With r2SCAN meta-GGA, we obtain for Y8C3Se4S in R-3m an avg. Bader vol. (Y) of 14.9 Å³, an avg. Bader vol. (C) of 22.1 Å³, an avg. Bader vol. (Se) of 30.3 Å³ and an avg. Bader vol. (S) of 25.7 Å³.